Simulation summary

Pt2SrP2 (P4/nmm, No. 129) / r2SCAN meta-GGA / average Bader volume of Sr 16.6 Å³ / average Bader volume of Pt 20.6 Å³ / average Bader volume of P 16.3 Å³
Hf3Se (Cmcm, No. 63) / r2SCAN meta-GGA / average Bader volume of Hf 19.3 Å³ / average Bader volume of Se 22.1 Å³
Ca5Zn4Al (P4/mmm) / r2SCAN meta-GGA / average Bader volume of Ca 15.4 Å³ / average Bader volume of Zn 33.3 Å³ / average Bader volume of Al 36.4 Å³
W2Rh5Pt (Amm2) / r2SCAN meta-GGA / average Bader volume of W 13.0 Å³ / average Bader volume of Rh 14.3 Å³ / average Bader volume of Pt 16.4 Å³
C5H8O3 (C2/c, No. 15) / r2SCAN+rVV10 / average Bader volume of C 7.3 Å³ / average Bader volume of H 6.2 Å³ / average Bader volume of O 14.9 Å³
C6H22N2O6P2 (P21/c) / r2SCAN+rVV10 / average Bader volume of C 8.0 Å³ / average Bader volume of H 5.1 Å³ / average Bader volume of P 3.8 Å³ / average Bader volume of O 18.3 Å³ / average Bader volume of N 13.1 Å³
trigonal chromium sesquisulfide / r2SCAN meta-GGA / average Bader volume of Cr 9.5 Å³ / average Bader volume of S 22.5 Å³
MoTiSr2O6 (P2_1/c, No. 14) / r2SCAN+U / average Bader volume of Sr 15.7 Å³ / average Bader volume of Ti 6.7 Å³ / average Bader volume of Mo 10.1 Å³ / average Bader volume of O 12.6 Å³